Q: What does r2SCAN give for Rh5Ir (space group #65)?
A: The electric field gradient (EFG) Vzz at iridium nuclei is 0.55 ×10²¹ V/m², the asymmetry parameter of the electric field gradient at Ir is 0.90, the abs(CQ) for Ir is 10.8 MHz and the highest Ir NQR frequency is 6.11 MHz.

Task: estimate the r2SCAN+rVV10 with HSE06 band edges result for P-62m TaN(10-10) on P63mc BeO(10-10) (remark: this method failed a lab check: a barrier's change between two metals on one substrate).
Answer: ΦBn 4.93 eV and ΦBp 4.66 eV

Q: What does r2SCAN with HSE06 band edges give for Sn on Bi's site in Bi6MgO8(SO4)2 (space group C2) (site 4c at 0.15 0.51 0.65, in the growth that favours it most)?
A: The defect formation energy at the valence band maximum (q = +1) is 0.46 eV.

Q: What does r2SCAN give for Co2VS3 (space group #11)?
A: The AFM ordering temperature (TN) is 253 K, the paramagnetic Curie temperature θp is -410 K, the max. magnon speed is 15 km/s and the minimum spin-wave velocity is 6.5 km/s.

Task: estimate the r2SCAN result for Ho5Os4Ge10 (space group #127).
Answer: electric field gradient (EFG) Vzz at osmium nuclei -9.47 ×10²¹ V/m², asymmetry parameter of the electric field gradient at Os 0.76, abs(CQ) for Os 197 MHz and highest Os NQR frequency 108 MHz

Task: estimate the r2SCAN result for ScPt2Au (space group #123).
Answer: electric field gradient (EFG) Vzz at gold nuclei -9.08 ×10²¹ V/m², asymmetry parameter of the electric field gradient at Au 0.00, abs(CQ) for Au 120 MHz and highest Au NQR frequency 60.0 MHz

Q: What does r2SCAN give for NaLiIrF6 (space group P-31c)?
A: The electric field gradient (EFG) Vzz at iridium nuclei is 45.1 ×10²¹ V/m², the asymmetry parameter of the electric field gradient at Ir is 0.00, the abs(CQ) for Ir is 891 MHz and the highest Ir NQR frequency is 445 MHz.

Task: estimate the r2SCAN with HSE06 band edges result for O_N in Na4CdU3N8 (space group #166) (Wyckoff position 18h (0.15, 0.85, 0.1), chemical potentials set by the host's decomposition phases) (remark: further charges may be stable).
Answer: defect formation energy at the valence band maximum (q = +1) -0.82 eV and defect formation energy at the valence band maximum (q = 0) 0.44 eV

Q: What does r2SCAN+rVV10 give for KLiPuBr6 (space group #163)?
A: The theoretical SOC-corrected band gap is 0.85 eV.

Task: estimate the r2SCAN result for GdOs2Si2 (space group #139).
Answer: abs(CQ) for Os 387 MHz and highest Os NQR frequency 193 MHz

Q: What does r2SCAN+U+rVV10 give for K6Co3Cl14 (space group #1)?
A: The electron effective mass along the a axis is 16 m₀.

Q: What does r2SCAN+SOC give for La2Ni15Ag2 (space group #166)?
A: The magnetocrystalline anisotropy coefficient is 1.52 MJ/m³, the magneto-crystalline anisotropy energy E_MCA is 0.16 meV per magnetic atom, the magnetic anisotropy field HK is 12 T, the κ (magnetic hardness) is 4.49 and the theoretical maximum energy product is 19 kJ/m³.